Computed values

formula; system; functional; remark; thermochemical threshold energy at 0 K [eV]
gas-phase dissociative ionization e⁻ + RuCpH → RuCp⁺ + H + 2 e⁻; -; B2GP-PLYP-D3(BJ)//ωB97X-D3(BJ); not checked against measurements; 8.77
reaction TaHCl₂(g) + e⁻ → TaCl₂⁺(g) + H⁻(g) + e⁻; -; PBE0-D3(BJ)//ωB97X-D3(BJ); not checked against measurements; 10.15
gas-phase dissociative ionization e⁻ + InMe(Me-amd) → InMe⁺ + Me-amd + 2 e⁻; Me-amd: N,N'-dimethylacetamidinato; PBE0-D3(BJ)//ωB97X-D3(BJ); not checked against measurements; 9.20
gas-phase dissociative ionization e⁻ + AlCl3(PMe3) → AlCl2(PMe3)⁺ + Cl + 2 e⁻; -; ωB97M-V//ωB97X-D3(BJ); not checked against measurements; 10.92
reaction MoSCl₂(g) + e⁻ → MoCl₂⁺(g) + S⁻(g) + e⁻; -; PBE0-D3(BJ)//ωB97X-D3(BJ); not checked against measurements; 11.08
the gas-phase dissociative electron attachment e⁻ + HfCl2(NMe2) → HfCl(NMe2)⁻ + Cl; -; B2GP-PLYP-D3(BJ)//ωB97X-D3(BJ); not checked against measurements; 4.65
gas-phase dissociative electron attachment e⁻ + CoCp(CO)(PH3) → CoCp(CO)⁻ + PH3; -; B2GP-PLYP-D3(BJ)//ωB97X-D3(BJ); "not checked against measurements; the double hybrid and the other functionals disagree"; 1.72
gas-phase ion-pair formation e⁻ + SnCl2(PMe3) → SnCl2⁻ + PMe3⁺ + e⁻; -; ωB97M-V//ωB97X-D3(BJ); not checked against measurements; 7.27
the gas-phase dissociative electron attachment e⁻ + HfCl4(PH3) → HfCl4⁻ + PH3; -; PBE0-D3(BJ)//ωB97X-D3(BJ); not checked against measurements; -0.67
the gas-phase dissociative ionization e⁻ + Zn(iPr) → Zn + iPr⁺ + 2 e⁻; -; PBE0-D3(BJ)//ωB97X-D3(BJ); not checked against measurements; 7.68
gas-phase dissociative electron attachment e⁻ + V(OMe)4 → V(OMe)3⁻ + OCH3; -; PBE0-D3(BJ)//ωB97X-D3(BJ); not checked against measurements; 2.60
gas-phase dissociative ionization e⁻ + Mo(vinyl)F5 → Mo(vinyl)F4⁺ + F + 2 e⁻; -; PBE0-D3(BJ)//ωB97X-D3(BJ); not checked against measurements; 12.11
gas-phase dissociative electron attachment e⁻ + ZnEtBr → ZnBr⁻ + C2H5; -; r2SCAN-D4//ωB97X-D3(BJ); not checked against measurements; 0.55
the gas-phase dissociative ionization e⁻ + ZnMeF → ZnF⁺ + CH3 + 2 e⁻; -; B2GP-PLYP-D3(BJ)//ωB97X-D3(BJ); not checked against measurements; 12.61
the gas-phase dissociative electron attachment e⁻ + 4-MeOC6H4NH2 → C7H8NO (SMILES COc1ccc([NH])cc1) + H⁻; parent molecule: 4-methoxyaniline; r2SCAN-D4//ωB97X-D3(BJ); not checked against measurements; 2.85
dissociative attachment of a free electron to an isolated IF molecule to form I⁻ and F; -; ωB97M-V//ωB97X-D3(BJ); not checked against measurements; -0.27
gas-phase ion-pair process e⁻ + B(NH₂)₂ → B(NH₂)⁺ + NH₂⁻ + e⁻; -; ωB97M-V//ωB97X-D3(BJ); not checked against measurements; 12.18
gas-phase DEA reaction CF₃CH₂CF₃ + e⁻ → CF₃CHCF₃ + H⁻; parent molecule: 1,1,1,3,3,3-hexafluoropropane; r2SCAN-D4//ωB97X-D3(BJ); not checked against measurements; 3.55
gas-phase ion-pair formation e⁻ + B(OMe)3 → B(OMe)2⁺ + OCH3⁻ + e⁻; -; r2SCAN-D4//ωB97X-D3(BJ); not checked against measurements; 10.20
gas-phase dissociative ionization e⁻ + HfCl(OEt) → Hf(OEt) + Cl⁺ + 2 e⁻; -; r2SCAN-D4//ωB97X-D3(BJ); "not checked against measurements; the spin-orbit correction may lower a closed shell slightly too much"; 18.31
gas-phase dissociative ionization e⁻ + Si(SiMe3)F2 → Si(SiMe3)F⁺ + F + 2 e⁻; -; r2SCAN-D4//ωB97X-D3(BJ); not checked against measurements; 12.94
ionizing collision of an electron with a free NiOBr molecule producing NiBr + O⁺ + 2e; -; PBE0-D3(BJ)//ωB97X-D3(BJ); "not checked against measurements; the double hybrid and the other functionals disagree"; 17.22
the gas-phase dissociative ionization e⁻ + SiH(NMe2)2 → SiH(NMe2)⁺ + NMe2 + 2 e⁻; -; B2GP-PLYP-D3(BJ)//ωB97X-D3(BJ); not checked against measurements; 10.15
gas-phase ion-pair formation e⁻ + SiMe2Br → SiMeBr⁺ + CH3⁻ + e⁻; -; B2GP-PLYP-D3(BJ)//ωB97X-D3(BJ); not checked against measurements; 10.80
ionizing collision of an electron with a free ZrH₂Cl₂ molecule producing ZrH₂Cl + Cl⁺ + 2e; -; CCSD(T)//ωB97X-D3(BJ); "not checked against measurements; a structure keeps a stray imaginary mode"; 18.12
gas-phase dissociative ionization e⁻ + Rh(Me-amd) → Rh + Me-amd⁺ (rearranged) + 2 e⁻; Me-amd: N,N'-dimethylacetamidinato; r2SCAN-D4//ωB97X-D3(BJ); "not checked against measurements; a ground state's spin is unsure; an atom's spin-orbit lowering may be too small"; 11.07
ionizing collision of an electron with a free SbBr₂(NH₂) molecule producing SbBr(NH₂) + Br⁺ + 2e; -; ωB97M-V//ωB97X-D3(BJ); not checked against measurements; 14.50
gas-phase dissociative electron attachment e⁻ + InH2(NEt2) → InH2⁻ + NEt2; -; CCSD(T)//ωB97X-D3(BJ); not checked against measurements; 1.38
capture of a free electron by vapor-phase Co(SiH₃)(CO)₄ with dissociation to Co(SiH₃)(CO)₃⁻ + CO; -; ωB97M-V//ωB97X-D3(BJ); "not checked against measurements; the double hybrid and the other functionals disagree"; -0.68
gas-phase dissociative ionization e⁻ + ScMe3 → ScMe2 + CH3⁺ + 2 e⁻; -; PBE0-D3(BJ)//ωB97X-D3(BJ); not checked against measurements; 12.79
EI fragmentation Nb(NH₂)₄ + e⁻ → [NH₂]⁺ + Nb(NH₂)₃ + 2e⁻ (gas phase); -; PBE0-D3(BJ)//ωB97X-D3(BJ); not checked against measurements; 14.97
the gas-phase dissociative electron attachment e⁻ + ZrCl2(OiPr) → ZrCl2⁻ + OiPr; -; PBE0-D3(BJ)//ωB97X-D3(BJ); not checked against measurements; 3.92